Calculations on the Ir(i) defect in alpha-gallium(III) nitride (net spin 0 μB at charge +1 and 1 μB at charge 0) with HISS + one-dimensional multiphonon theory with HSE06 coupling (remark: a lower electronic state was found; depends on where the coupling is taken; such values missed their lab check badly, and real capture can be far faster) yield a direct multiphonon capture cross-section at 300 K (hole capture at charge 0) of 2.1e-21 cm².

With HSE06 + one-dimensional multiphonon theory, we obtain for Nb on Hf's site in monoclinic HfO2 in P21/c (net spin 0 μB at charge +1 and 1 μB at charge 0) (remark: from an extrapolated curve; other routes probably dominate; such values missed their lab check badly, and real capture can be far faster) a direct multiphonon capture cross-section at 300 K (electron capture at charge +1) of 6.7e-16 cm², a direct multiphonon capture cross-section at 150 K (electron capture at charge +1) of 6.9e-16 cm², a direct multiphonon capture cross-section at 450 K (electron capture at charge +1) of 1e-15 cm², a direct multiphonon capture coefficient at 300 K (electron capture at charge +1) of 6.2e-09 cm³/s and an activation energy of the capture cross-section near 300 K (electron capture at charge +1) of 0.02 eV.